Calculations on ordered Sn0.75Si0.25O2 (space group Cmmm) (at 10 GPa) with AM05 yield an electron effective mass of 0.23 m_0. Calculations on intermetallic Li2AuAgZn2 (space group P-6m2) with PBEsol yield a N(E) within ~0.2 eV of EF of 0.326 states/eV per atom. Calculations on AlN (space group Fm-3m) (-2% biaxial strain in the (001) plane) with PBE yield a lowest zone-centre optic mode frequency (negative when imaginary) of 356.9 cm-1. With PBE, we obtain for ordered CdS0.125Se0.875 (space group Pm) (+4.5% shear strain between [100] and [001]) a theoretical E_gap of 0.8 eV. Calculations on the calcium tantalum oxide CaTa2O6 (space group P42/mnm) with PBE yield a ΔEf of -3.0 eV/atom. With PBE, we obtain for GeSiTi (space group F222) (+1.5% uniaxial strain along [100]) a N(E) within ~0.2 eV of EF of 0.356 states/eV per atom. Calculations on BGaSb2 (space group P-6m2) with HSE06 yield a theoretical E_gap of 0.0 eV. In experiments on InSb (F-43m), the band gap is 0.17 eV (298 K). Calculations on β-tin-type InSb with PBEsol yield a theoretical E_gap of 0.0 eV.